Simulation summary

Calculations on interstitial Pt in α-Al2O3 (R-3c) (charge -1, spin 1/2, about C1 symmetry) with DD-PBE0 on HSE06 geometries (remark: this charge is never the stable one) yield a total spin population on the Al atoms of 0.22 electrons, a total spin population on the O atoms of 0.56 electrons and a total spin population on the Pt atoms of 0.22 electrons. Calculations on the Mg_{Al}–Sc_{Al} complex in AlN (charge state 0, total spin 1/2, point group approx. Cs) with r2SCAN on HSE06 geometries yield a total spin population on the Al atoms of -0.01 electrons, a total spin population on the Mg atoms of 0.02 electrons, a total spin population on the N atoms of 0.98 electrons and a total spin population on the Sc atoms of 0.01 electrons.